Computed values

[hybrid DFT (HSE06)] monoclinic HfO2 (P21/c, #14), Co_i center, charge 0, spin 1/2, about C1 symmetry, nucleus: Hf with 7 O at 2.10 to 2.26 Å and 1 Co at 2.75 Å, 2.75 Å from the atom with the most spin (remark: hardly checked against measurements for such a metal; the orbital term is left out, and may be large; the isotropic part lacks core polarization): ¹⁷⁷Hf isotropic hyperfine parameter a_iso = -4.92 MHz, dipolar ¹⁷⁷Hf hyperfine coupling constant T (A∥ = a_iso + 2T) = -4.55 MHz